We ran r2SCAN meta-GGA on Br on O's site in rutile TiO2 (P42/mnm) and found that its r_min(Br–Ti), charge state q = +1 is 2.36 Å, its displacement of Br from the lattice site in charge state +1 is 0.32 Å, its r_min(Br–Ti), charge state q = 0 is 2.37 Å and its displacement of Br from the lattice site in charge state 0 is 0.33 Å.